Calculated properties

Calculations on HfV3Se8 [P1, triclinic] (at the lattice parameters of HfZr3Se8) with DFT (PBE) yield a DOS near E_F (about ±0.4 eV) of 0.566 states/eV per atom, a DOS spin polarization near E_F of 73.54 % and a maximum site-projected spin moment of 1.932 μB.
Calculations on MgZn5O6 [P3m1, trigonal] (uniaxial [1-100] strain of +1.5%) with PET-OMat-S+D3(BJ) (machine-learned potential) yield an energy relative to the unstrained structure of 1.022 meV atom⁻¹ and a stress along the uniaxial loading direction (positive for tension) of 1.784 GPa.
With DFT (r2SCAN), we obtain for ZrO2 [P42/nmc, tetragonal] a ρ of 6.035 g cm⁻³, an average nearest-neighbour interatomic distance of 2.074 Å, a cell length a of 3.601 Å, a lattice constant c of 5.228 Å and a minimum pair distance r_min around Zr sites of 2.074 Å. In the lab, ZrO2 (P42/nmc) shows a density of 6.09 g/cm³ (tetragonal, ceramic, Y2O3-stabilised) and a = 5.11 Å (tetragonal, face-centred fluorite-type cell).
Calculations on a nanosheet of PbO with MS2 yield a computed band-gap energy of 2.83 eV.
With PET-OMat-S (machine-learned potential), we obtain for Al3V3As8 [R3] a lowest zone-centre optic mode frequency (negative when imaginary) of 49.50 cm^-1.
Calculations on Ni2PdIn3 [Cmmm] with DFT (r2SCAN) yield a cell volume per atom of 18.2 A^3/atom.
With DFT (PBE), we obtain for CuAu-ordered InGaSb2 a cell volume per atom of 33.2 A^3/atom.
With DFT (PBE), we obtain for GaAlAsSb [P3m1, trigonal] ((0001) biaxial strain, ε = -0.8%) a computed minimum direct band gap of 0.190 eV.